Formula & Space group & Method & Remark & Result \\
\hline
Sr$_{2}$Ag$_{4}$TeS$_{3}$ & Amm2, #38 & DFT-PBEsol & doubtful: it relaxed to a cell whose proportions differ from the given one's by over 8% & average high-frequency dielectric constant 9.857; n$_{avg}$ (long-wavelength limit, mean over directions) 3.139 \\
Li$_{2}$TiF$_{6}$ (lithium hexafluorotitanate) & P$\bar{3}$1m, #162 & DFT-PBEsol & - & average high-frequency dielectric constant 2.595; n$_{avg}$ (long-wavelength limit, mean over directions) 1.611; Δn (n$_{e}$ − n$_{o}$) 0.019 \\
CaMgC$_{3}$ & Pmn2$_{1}$, #31 & DFT-PBEsol & - & average high-frequency dielectric constant 6.492; n$_{avg}$ (long-wavelength limit, mean over directions) 2.548 \\
ScInSi$_{2}$O$_{7}$ & Imma, #74 & DFT-PBEsol & - & average high-frequency dielectric constant 4.335; n$_{avg}$ (long-wavelength limit, mean over directions) 2.082 \\
SrCaZrPbO₆ & No. 146 & DFT-PBEsol & - & average high-frequency dielectric constant 5.066; n$_{avg}$ (long-wavelength limit, mean over directions) 2.251; Δn (n$_{e}$ − n$_{o}$) -0.050 \\
SbAs$_{3}$N$_{4}$O$_{4}$ & P1, #1 & DFT-PBEsol & - & average high-frequency dielectric constant 4.233; n$_{avg}$ (long-wavelength limit, mean over directions) 2.057 \\
Cd$_{2}$Hg$_{2}$SiGeSe$_{8}$ & C2, #5 & DFT-PBEsol & doubtful & average high-frequency dielectric constant 9.482; n$_{avg}$ (long-wavelength limit, mean over directions) 3.079 \\
Cs$_{2}$MgBr$_{2}$Cl$_{2}$ & I4/mmm, #139 & DFT-PBEsol & - & average high-frequency dielectric constant 2.977; n$_{avg}$ (long-wavelength limit, mean over directions) 1.726; Δn (n$_{e}$ − n$_{o}$) -0.011 \\
Li$_{8}$ZnCdN$_{4}$ & P2/m, #10 & DFT-PBEsol & doubtful & average high-frequency dielectric constant 6.176; n$_{avg}$ (long-wavelength limit, mean over directions) 2.485 \\
Sc$_{3}$AlAs$_{4}$S$_{16}$ & I$\bar{4}$, #82 & DFT-PBEsol & doubtful & average high-frequency dielectric constant 6.729; n$_{avg}$ (long-wavelength limit, mean over directions) 2.594 \\
Cs$_{2}$MgFeH$_{6}$ & P$\bar{3}$m1, #164 & SG4 & - & average high-frequency dielectric constant 3.862; n$_{avg}$ (long-wavelength limit, mean over directions) 1.965 \\
YLuSb2O8 & C2 & DFT-PBEsol & - & average high-frequency dielectric constant 4.590; n$_{avg}$ (long-wavelength limit, mean over directions) 2.143 \\
Ca3PbGe2O8 & C2 & DFT-PBEsol & - & average high-frequency dielectric constant 3.942; n$_{avg}$ (long-wavelength limit, mean over directions) 1.985 \\
Ca$_{2}$Pb$_{2}$Te$_{3}$S & I4/mmm, #139 & DFT-PBEsol & doubtful & average high-frequency dielectric constant 15.99; n$_{avg}$ (long-wavelength limit, mean over directions) 3.998 \\
Be$_{3}$Zn$_{2}$CdSe$_{3}$Te$_{3}$ & P31m, #157 & DFT-PBEsol & - & average high-frequency dielectric constant 7.440; n$_{avg}$ (long-wavelength limit, mean over directions) 2.728 \\
Sc$_{3}$InSi$_{4}$O$_{14}$ & R$\bar{3}$m, #166 & DFT-PBEsol & - & average high-frequency dielectric constant 4.398; n$_{avg}$ (long-wavelength limit, mean over directions) 2.097; Δn (n$_{e}$ − n$_{o}$) -0.008 \\
KNaLi$_{4}$Ag$_{2}$I$_{8}$ & Cm, #8 & DFT (r2SCAN) & - & average high-frequency dielectric constant 3.151; n$_{avg}$ (long-wavelength limit, mean over directions) 1.775 \\
YGe$_{2}$TaO$_{8}$ & I$\bar{4}$m2, #119 & DFT-PBEsol & - & average high-frequency dielectric constant 4.517; absorption edge at α = 10 μm⁻¹ 4.103 eV; optical reflectivity at a wavelength of 589 nm 14.50 %; real part of the complex refractive index at 589 nm 2.230; absorption index k at 589 nm 0.000; real part of the complex refractive index at 193 nm 2.343 \\
Mg4TeS3 & Cm & DFT-PBEsol & - & average high-frequency dielectric constant 4.603; n$_{avg}$ (long-wavelength limit, mean over directions) 2.146 \\
MgZn$_{3}$Se$_{2}$TeS & Cm, #8 & DFT-PBEsol & doubtful & average high-frequency dielectric constant 6.895; n$_{avg}$ (long-wavelength limit, mean over directions) 2.626 \\
KLi$_{2}$AgI$_{4}$ & Aem2, #39 & DFT-PBEsol & - & average high-frequency dielectric constant 3.429; n$_{avg}$ (long-wavelength limit, mean over directions) 1.852 \\
Ca$_{2}$C$_{3}$ & Pnnm, #58 & DFT-PBEsol & - & average high-frequency dielectric constant 6.185; n$_{avg}$ (long-wavelength limit, mean over directions) 2.487 \\
RbKZrCl$_{6}$ & I$\bar{4}$, #82 & DFT (r2SCAN) & - & average high-frequency dielectric constant 2.798; n$_{avg}$ (long-wavelength limit, mean over directions) 1.673; Δn (n$_{e}$ − n$_{o}$) -0.003 \\
Au3TaSe4 & P-43m & EV93 & - & average high-frequency dielectric constant 7.173; n$_{avg}$ (long-wavelength limit, mean over directions) 2.678; Δn (n$_{e}$ − n$_{o}$) 0.000 \\